DFT results

compound  space group  system  theory  remark  result
reaction NiCl2* + Si* → NiCl* + SiCl* on Ni/Si-terminated NiSi(111)  -  -  RPBE//rev-vdW-DF2  this method puts whole depositions too far uphill  reaction energy (each species adsorbed separately) -0.55 eV
monoclinic IGZO  P2/m  Ga-on-Zn antisite defect next to the O self-interstitial (Ga(Zn)–Oᵢ), ordered cations, ground-state configuration in each charge state  DD-r²SCAN  the pair may not be bound; not checked against measurements  lowest principal value of the elastic dipole (positive if it expands the crystal) (charge +1, Fermi level at the valence band top) 9.9 eV; middle principal value of the elastic dipole (positive if it expands the crystal) (charge +1, Fermi level at the valence band top) 11.5 eV; highest principal value of the elastic dipole (positive if it expands the crystal) (charge +1, Fermi level at the valence band top) 19.4 eV
adsorbed Mo(NH₃)(PF₃)₂ on β-phase Mo₂N(001) with a mixed Mo–N termination  -  -  optB88-vdW//rev-vdW-DF2  the same calculation in rev-vdW-DF2 missed its lab check; some starts fell apart, so it may be short-lived  formation energy (against Mo(s), HF(g), PH3(g), NH3(g) and H2(g)) -5.91 eV
Si(100)-2×1 with both atoms of every dimer capped by a single H  -  reaction Si-H* + SiH(NMe2)3 → Si-SiH(NMe2)2* + HNMe2 (ligand exchange on a hydrogen-ended surface), 1.18 nm² slab cell  HSE06-D3(BJ)//r²SCAN+rVV10  not checked against measurements  activation barrier (from the adsorbed state) 1.03 eV; transition-state energy (relative to the separated reactants) 0.37 eV; reverse barrier (from the adsorbed products) 0.84 eV; overall barrier (largest rise from any state to a later one, desorption included) 1.03 eV